1. ZnAlPS (Pca21), Be at the Al position (Be_Al): the study of a defect (r2SCAN, against HSE06's band edges) dopant formation energy at mid-gap 0.45 eV